DD-PBE0 on HSE06 geometries predicts that F on O's site next to Y on Zr's site in monoclinic ZrO2 (space group P21/c) (charge -1, spin 1/2, on the O site with 3 Zr at a mean 2.09 Å, about C1 symmetry, nucleus: F with 2 Zr at 2.18 to 2.24 Å, 1 Y at 2.24 Å and 1 O at 2.51 Å, part of the defect, 2.18 Å from the atom with the most spin) has an isotropic ¹⁹F hyperfine coupling constant of 6.54 MHz, an axial component b of the fluorine-19 hyperfine interaction (A∥ = a_iso + 2b) of 7.21 MHz and a site spin magnetisation (Voronoi-cell integration) of 0.011 electrons.
hybrid DFT (HSE06) gives F on C's site next to vanadium (V, which isn't a vacancy) on Si's site in 4H-SiC (space group P63mc) (4H polytype, charge +3, spin 1/2, on the quasi-cubic site of C and the quasi-cubic site of Si, about C1 symmetry, nucleus: F with 1 Si at 1.82 Å, part of the defect, 2.82 Å from the atom with the most spin) (remark: rough, as it's sensitive to the k-mesh; in a test radical the isotropic part was over 25% off the all-electron value) an isotropic ¹⁹F hyperfine coupling constant of 2.00 MHz and an axial component b of the fluorine-19 hyperfine interaction (A∥ = a_iso + 2b) of 2.31 MHz.
r²SCAN on HSE06 geometries gives a pair made of fluorine incorporated on the oxygen sublattice and nitrogen incorporated on the oxygen sublattice in α-aluminum oxide (charge -1, spin 1/2, about C1 symmetry, nucleus: F with 3 Al at 1.75 to 2.10 Å, part of the defect, 2.41 Å from the atom with the most spin) (remark: this charge is never the stable one; in a test radical the isotropic part was over 25% off the all-electron value) an isotropic ¹⁹F hyperfine coupling constant of 1804 MHz and an axial component b of the fluorine-19 hyperfine interaction (A∥ = a_iso + 2b) of 94.7 MHz.
DD-PBE0 on HSE06 geometries gives a pair made of fluorine incorporated on the oxygen sublattice and hafnium incorporated on the yttrium sublattice in cubic yttria (charge -2, spin 1, on the Y site with 6 O at a mean 2.28 Å, about C1 symmetry, nucleus: F with 4 Y at 2.28 to 2.43 Å and 3 O at 2.56 to 2.61 Å, part of the defect, 4.16 Å from the atom with the most spin) an isotropic ¹⁹F hyperfine coupling constant of 19.9 MHz, an axial component b of the fluorine-19 hyperfine interaction (A∥ = a_iso + 2b) of 3.84 MHz and a site spin magnetisation (Voronoi-cell integration) of 0.022 electrons.
DD-PBE0 on HSE06 geometries predicts that a pair made of boron incorporated on the silicon sublattice and fluorine incorporated on the oxygen sublattice in hafnon (hafnium silicate) (charge +1, spin 1/2, about Cs symmetry, nucleus: F with 2 Hf at 2.10 to 2.23 Å, 1 B at 2.23 Å and 1 O at 2.39 Å, part of the defect, 2.42 Å from the atom with the most spin) has an isotropic ¹⁹F hyperfine coupling constant of -18.4 MHz, an axial component b of the fluorine-19 hyperfine interaction (A∥ = a_iso + 2b) of -2.02 MHz and a site spin magnetisation (Voronoi-cell integration) of -0.001 electrons.
DD-PBE0 on HSE06 geometries gives a pair made of aluminum incorporated on the germanium sublattice and fluorine incorporated on the oxygen sublattice in alpha-quartz germania (charge -1, spin 1/2, about C1 symmetry, nucleus: F with 1 Al at 1.73 Å, part of the defect, 2.29 Å from the atom with the most spin) (remark: this charge is never the stable one) an isotropic ¹⁹F hyperfine coupling constant of 848 MHz, an axial component b of the fluorine-19 hyperfine interaction (A∥ = a_iso + 2b) of 178 MHz and a site spin magnetisation (Voronoi-cell integration) of 0.120 electrons.
hybrid DFT (HSE06) predicts that a pair made of fluorine incorporated on the oxygen sublattice and titanium incorporated on the hafnium sublattice in polar orthorhombic hafnia (space group No. 29) (charge +2, spin 1/2, on the O site with 3 Hf at a mean 2.10 Å, about C1 symmetry, nucleus: F with 2 Hf at 2.10 to 2.22 Å and 1 Ti at 2.47 Å, part of the defect, 2.77 Å from the atom with the most spin) (remark: the electron may be partly the host's own; in a test radical the isotropic part was over 25% off the all-electron value) has an isotropic ¹⁹F hyperfine coupling constant of -9.25 MHz and an axial component b of the fluorine-19 hyperfine interaction (A∥ = a_iso + 2b) of 1.43 MHz.
PBEsol on HSE06 geometries gives a pair made of fluorine incorporated on the oxygen sublattice and a zirconium vacancy defect in tetragonal zirconium silicate (space group No. 141) (charge 0, spin 1/2, about C1 symmetry, nucleus: F with 1 Si at 1.62 Å and 1 Zr at 2.48 Å, part of the defect, 3.17 Å from the atom with the most spin) (remark: this charge is never the stable one; in a test radical the isotropic part was over 25% off the all-electron value) an isotropic ¹⁹F hyperfine coupling constant of -2.22 MHz and an axial component b of the fluorine-19 hyperfine interaction (A∥ = a_iso + 2b) of 1.94 MHz.
DD-PBE0 on HSE06 geometries predicts that a pair made of fluorine incorporated on the oxygen sublattice and fluorine incorporated on the oxygen sublattice in HZO (space group No. 7) (polar orthorhombic phase, Hf and Zr in alternate (001) planes, charge -1, spin 1/2, on the O site with 1 Hf and 2 Zr at a mean 2.11 Å and the O site with 1 Hf and 2 Zr at a mean 2.11 Å, about C1 symmetry, nucleus: F with 1 Hf at 2.11 Å and 2 Zr at 2.14 to 2.32 Å, part of the defect, 2.32 Å from the atom with the most spin) (remark: this charge is never the stable one) has an isotropic ¹⁹F hyperfine coupling constant of 39.6 MHz, an axial component b of the fluorine-19 hyperfine interaction (A∥ = a_iso + 2b) of 22.1 MHz and a site spin magnetisation (Voronoi-cell integration) of 0.046 electrons.
PBEsol on HSE06 geometries predicts that a pair made of manganese incorporated on the gallium sublattice and an interstitial fluorine atom in gallium nitride (charge +2, spin 1/2, about Cs symmetry, nucleus: F with 2 Ga at 1.91 Å and 1 N at 2.04 Å, part of the defect, 3.1 Å from the atom with the most spin) (remark: may be spin-contaminated; in a test radical the isotropic part was over 25% off the all-electron value) has an isotropic ¹⁹F hyperfine coupling constant of -60.5 MHz and an axial component b of the fluorine-19 hyperfine interaction (A∥ = a_iso + 2b) of -28.2 MHz.